{"formula": "CH2_ad on the ruthenium (0001) facet already bearing Cp ligands at a surface density of 1.9 nm⁻²", "case": "1.59 nm² cell", "xc": "r2SCAN+rVV10//rev-vdW-DF2", "remark": "the same calculation in rev-vdW-DF2 missed its lab check on clean surfaces", "formation energy (against CH4(g) and H2(g)) [eV]": 0.48}
{"formula": "atomic O adsorbed on Mo(321) precovered with 10.8 F per nm²", "case": "1.11 nm² cell", "xc": "rev-vdW-DF2", "remark": "this method missed its lab check on clean surfaces", "formation energy (against H2O(g) and H2(g)) [eV]": -1.22, "change in adsorption energy from the clean surface (positive if weaker) [eV]": 0.60}
{"formula": "Ni(acac) adsorbed on Al-terminated Ni2Al3(10-11)", "case": "acac: acetylacetonate", "xc": "optB88-vdW//rev-vdW-DF2", "remark": "the same calculation in rev-vdW-DF2 missed its lab check", "formation energy (against Ni(s), CH4(g), H2O(g) and H2(g)) [eV]": 1.77}
{"formula": "SiHCl2 adsorbed on the Si-terminated CoSi2(111) surface pre-covered by 9.0 Cl nm⁻²", "case": "1.12 nm² cell", "xc": "rev-vdW-DF2", "remark": "this method missed its lab check on clean surfaces; may include a further rebuilding of the surface", "formation energy (against HCl(g), SiH4(g) and H2(g)) [eV]": -0.88, "change in adsorption energy from the clean surface (positive if weaker) [eV]": 1.76}
{"formula": "oxygen interstitial close to the amorphous HfO2/amorphous In2O3 interface", "case": "1.0 Å into the amorphous In2O3 from interface 1, bonded to 1 Hf + 2 In at charge +2, bonded to 2 Hf + 2 In at charge -2, Fermi level at the VBM of amorphous In2O3, against O2 molecules", "xc": "DFT (r2SCAN)", "remark": "one site in one model; the defect moves or rebonds away from this site; not checked against measurements", "formation energy (charge +2) [eV]": -0.08}
{"formula": "Ir(CH2CCH2) on N/Ir(111) at an N precoverage of 5.8 atoms/nm²", "case": "1.03 nm² cell", "xc": "optB88-vdW//rev-vdW-DF2", "remark": "the same calculation in rev-vdW-DF2 missed its lab check on clean surfaces", "formation energy (against Ir(s), CH4(g) and H2(g)) [eV]": 4.67, "change in adsorption energy from the clean surface (positive if weaker) [eV]": 0.98}
{"formula": "aluminum adatom on aluminum-precovered rhodium (211) (5.6 × 10¹⁴ preadsorbed atoms/cm²)", "case": "1.78 nm² cell", "xc": "optB88-vdW//rev-vdW-DF2", "remark": "the same calculation in rev-vdW-DF2 missed its lab check on clean surfaces", "formation energy (against Al(s)) [eV]": -1.42}
{"formula": "AlCp adsorbed on Al/Cu-terminated θ-CuAl2(101)", "xc": "RPBE//rev-vdW-DF2", "remark": "the same calculation in rev-vdW-DF2 missed its lab check", "formation energy (against AlCp(g)) [eV]": -1.12, "formation energy (against Al(s), CH4(g) and H2(g)) [eV]": 6.10}